Calculated properties

orthorhombic Al$_{6}$Sr$_{2}$O$_{11}$ in Pnnm was studied in r2SCAN, where its rms displacement along one axis at 298 K (Sr) equals 0.092 Å, its rms displacement along one axis at 298 K (Al) equals 0.064 Å and its rms displacement along one axis at 298 K (O) equals 0.083 Å.

grossular (Al$_{2}$Ca$_{3}$Si$_{3}$O$_{12}$) was studied in r2SCAN, where its rms displacement along one axis at 298 K (Ca) equals 0.068 Å, its rms displacement along one axis at 298 K (Al) equals 0.059 Å, its rms displacement along one axis at 298 K (Si) equals 0.053 Å and its rms displacement along one axis at 298 K (O) equals 0.066 Å.

GeSb4Te6S in P-3m1 was studied in r²SCAN+rVV10, where its rms displacement along one axis at 298 K (Ge) equals 0.132 Å, its rms displacement along one axis at 298 K (Sb) equals 0.127 Å, its rms displacement along one axis at 298 K (Te) equals 0.106 Å and its rms displacement along one axis at 298 K (S) equals 0.141 Å.

trigonal Zn$_{2}$Sr$_{2}$O$_{2}$TeS in P3m1 was studied in r2SCAN, where its rms displacement along one axis at 298 K (Sr) equals 0.098 Å, its rms displacement along one axis at 298 K (Zn) equals 0.109 Å, its rms displacement along one axis at 298 K (O) equals 0.100 Å, its rms displacement along one axis at 298 K (Te) equals 0.099 Å and its rms displacement along one axis at 298 K (S) equals 0.095 Å.

monoclinic PdPrKO$_{3}$ in C2/m was studied in r2SCAN, where its rms displacement along one axis at 298 K (K) equals 0.112 Å, its rms displacement along one axis at 298 K (Pr) equals 0.076 Å, its rms displacement along one axis at 298 K (Pd) equals 0.068 Å and its rms displacement along one axis at 298 K (O) equals 0.092 Å.

Tb3NS3 in Pnma was studied in r2SCAN, where its rms displacement along one axis at 298 K (Tb) equals 0.081 Å, its rms displacement along one axis at 298 K (N) equals 0.080 Å and its rms displacement along one axis at 298 K (S) equals 0.088 Å.

WMo2O6 in P42/mnm was studied in r²SCAN+U, where its rms displacement along one axis at 298 K (W) equals 0.055 Å, its rms displacement along one axis at 298 K (Mo) equals 0.057 Å and its rms displacement along one axis at 298 K (O) equals 0.076 Å.

Within r2SCAN, Rh2O3(II)-type Al$_{2}$O$_{3}$ is found to have a rms displacement along one axis at 298 K (Al) of 0.054 Å and a rms displacement along one axis at 298 K (O) of 0.057 Å.

Within r²SCAN+rVV10, SnP2O6F2 in P-3 is found to have a rms displacement along one axis at 298 K (Sn) of 0.085 Å, a rms displacement along one axis at 298 K (P) of 0.086 Å, a rms displacement along one axis at 298 K (O) of 0.108 Å and a rms displacement along one axis at 298 K (F) of 0.128 Å.

stannite Cu2ZnSiS4 in I-42m was studied in r2SCAN, where its rms displacement along one axis at 298 K (Cu) equals 0.117 Å, its rms displacement along one axis at 298 K (Zn) equals 0.105 Å, its rms displacement along one axis at 298 K (Si) equals 0.081 Å and its rms displacement along one axis at 298 K (S) equals 0.088 Å.

orthorhombic ZnSr$_{2}$As$_{2}$ in Cmc2$_{1}$ was studied in r²SCAN+rVV10, where its rms displacement along one axis at 298 K (Sr) equals 0.104 Å, its rms displacement along one axis at 298 K (Zn) equals 0.116 Å and its rms displacement along one axis at 298 K (As) equals 0.095 Å.

rhombohedral LaCaAsSe in R3m was studied in r²SCAN+rVV10, where its rms displacement along one axis at 298 K (Ca) equals 0.096 Å, its rms displacement along one axis at 298 K (La) equals 0.083 Å, its rms displacement along one axis at 298 K (As) equals 0.086 Å and its rms displacement along one axis at 298 K (Se) equals 0.092 Å.

Ho2S3 in Pnma was studied in r2SCAN, where its rms displacement along one axis at 298 K (Ho) equals 0.078 Å and its rms displacement along one axis at 298 K (S) equals 0.081 Å.

chalcopyrite GaCuTe$_{2}$ was studied in r²SCAN+rVV10, where its rms displacement along one axis at 298 K (Cu) equals 0.123 Å, its rms displacement along one axis at 298 K (Ga) equals 0.107 Å and its rms displacement along one axis at 298 K (Te) equals 0.100 Å.

orthorhombic TiY$_{2}$O$_{5}$ was studied in r2SCAN, where its rms displacement along one axis at 298 K (Y) equals 0.064 Å, its rms displacement along one axis at 298 K (Ti) equals 0.059 Å and its rms displacement along one axis at 298 K (O) equals 0.078 Å.

Within r2SCAN, orthorhombic AgSe$_{2}$ in Pnnm is found to have a rms displacement along one axis at 298 K (Ag) of 0.134 Å and a rms displacement along one axis at 298 K (Se) of 0.128 Å.

PbMn2SnO8 in Cmmm was studied in r²SCAN+U, where its rms displacement along one axis at 298 K (Pb) equals 0.060 Å, its rms displacement along one axis at 298 K (Mn) equals 0.055 Å, its rms displacement along one axis at 298 K (Sn) equals 0.057 Å and its rms displacement along one axis at 298 K (O) equals 0.079 Å.

Within r2SCAN, orthorhombic AlCu$_{3}$ in Pmmn is found to have a rms displacement along one axis at 298 K (Cu) of 0.079 Å and a rms displacement along one axis at 298 K (Al) of 0.079 Å.

Within r²SCAN+U, orthorhombic MnO$_{2}$H in Pnma is found to have a rms displacement along one axis at 298 K (Mn) of 0.069 Å, a rms displacement along one axis at 298 K (O) of 0.079 Å and a rms displacement along one axis at 298 K (H) of 0.133 Å.

Within r²SCAN+U, monoclinic NiP$_{2}$O$_{6}$ in C2/c is found to have a rms displacement along one axis at 298 K (Ni) of 0.072 Å, a rms displacement along one axis at 298 K (P) of 0.070 Å and a rms displacement along one axis at 298 K (O) of 0.097 Å.

monoclinic ThAg$_{2}$Cs$_{2}$Se$_{4}$ in C2/m was studied in r²SCAN+rVV10, where its rms displacement along one axis at 298 K (Cs) equals 0.136 Å, its rms displacement along one axis at 298 K (Ag) equals 0.141 Å, its rms displacement along one axis at 298 K (Th) equals 0.092 Å and its rms displacement along one axis at 298 K (Se) equals 0.109 Å.

Within r2SCAN, tetragonal MgCu$_{2}$SiSe$_{4}$ in I$\bar{4}$2m is found to have a rms displacement along one axis at 298 K (Cu) of 0.134 Å, a rms displacement along one axis at 298 K (Mg) of 0.123 Å, a rms displacement along one axis at 298 K (Si) of 0.092 Å and a rms displacement along one axis at 298 K (Se) of 0.101 Å.

Within r2SCAN, zircon-type CrEuO$_{4}$ is found to have a rms displacement along one axis at 298 K (Eu) of 0.083 Å, a rms displacement along one axis at 298 K (Cr) of 0.077 Å and a rms displacement along one axis at 298 K (O) of 0.109 Å.

ErPtSb in F-43m was studied in r2SCAN, where its rms displacement along one axis at 298 K (Er) equals 0.070 Å, its rms displacement along one axis at 298 K (Pt) equals 0.078 Å and its rms displacement along one axis at 298 K (Sb) equals 0.070 Å.